HSE06 ΔSCF on r2SCAN+rVV10 geometries gives a Si atom (bonded to 3 C and N; Si-C 1.85 to 1.89 Å, Si-N 1.89 Å) of intact adsorbed SiMe3(NHSiMe3) on bare (0001) face of beta-Si3N4 (θ = 0.67 nm⁻²) (remark: its lab check passed, but had no case like this; the surface is metastable, as it has a lower form; at best metastable, as a reacted form is lower) an E_B(Si 2p3/2) (adsorbate-free surface E_vac = 0, calibrated to one experimental line) of 107.31 eV and a Si 2p3/2 core-level shift with respect to the substrate line of 0.50 eV.